## alpha-gallium mononitride, nitrogen–silicon complex (N<sub>i</sub>–Si<sub>Ga</sub>), energetically preferred configuration in each charge state
HSE results
remark: the pair may not be bound; not checked against measurements
relaxation volume in charge state +2 with the Fermi level at the valence band maximum: 9.1 Å3
relaxation volume of the defect with charge +2, electron chemical potential at the CBM: 21.3 Å3
sensitivity of the defect formation energy to biaxial tensile strain in the (001) plane, charge state +2, electron chemical potential at the VBM: -176 meV/%
strain derivative of the defect formation energy for uniaxial stress along [100] (tensile strain positive), charge state +2, E<sub>F</sub> at the VBM, minimum over defect orientations: -75 meV/%
max. dE_f/dε over orientations (uniaxial stress ∥ [100], tensile ε > 0, q = +2, E<sub>F</sub> = E<sub>VBM</sub>): -29 meV/%